{"formula": "alpha-Al2O3", "sg": "R-3c", "case": "interstitial Ni, net spin 1 μB at charge -1 and 0 μB at charge -2", "xc": "hybrid DFT (HSE06)", "remark": "one charge is never the lowest (negative U); from an extrapolated curve; such values missed their lab check", "Franck–Condon shift dFC in charge state -2, from the geometry of charge state -1 [eV]": 2.09}
{"formula": "non-crystalline In-Zn oxide of metal composition In:Zn = 5:1", "case": "O atom (neighbours In at 2.08 Å (which has 5 O), Zn at 2.11 Å (4 O), In at 2.20 Å (5 O), In at 2.36 Å (6 O); 2.85 Å from the defect) at an O vacancy (charge 0; the missing O was bonded to 2 In and 1 Zn; nearest metals Zn at 1.7 Å, In at 2.1 Å, In at 2.5 Å, Zn at 2.7 Å and In at 3.0 Å)", "xc": "DFT (r2SCAN)", "remark": "not checked against measurements; a learned potential made the glass; it may ionize in a larger cell; with the core hole its sign may differ", "initial-state chemical shift of the O 1s binding energy from its mean in the defect-free film [eV]": 0.40, "O 1s binding energy shift in the initial-state approximation, relative to the same atom without the defect [eV]": 0.87}
{"formula": "monoclinic ZrO2", "sg": "P21/c", "case": "C on O's site next to Sr on Zr's site, charge +1, spin 1/2, on the O site with 3 Zr at a mean 2.09 Å, about C1 symmetry, nucleus: Zr with 6 O at 2.00 to 2.30 Å and 1 C at 2.43 Å, 2.43 Å from the atom with the most spin", "xc": "r²SCAN on HSE06 geometries", "remark": "this charge is never the stable one; the isotropic part lacks core polarization; in a test radical the isotropic part was over 25% off the all-electron value", "b(⁹¹Zr) (axial hf coupling, A∥ = a + 2b) [MHz]": -5.27}
{"formula": "InF₃ (011̄2)", "case": "ligand transfer F* + Al(C2H5)3 → C2H5* + AlF(C2H5)2, which hands C2H5 to a top In atom (originally bonded to 6 F), in-plane supercell area: 1.17 nm2", "xc": "r²SCAN+rVV10", "remark": "the saddle may be that of another motion", "ZPVE correction to the activation barrier from the adsorbed state [eV]": -0.03, "difference in zero-point vibrational energy between the transition state and the separated reactants [eV]": 0.00}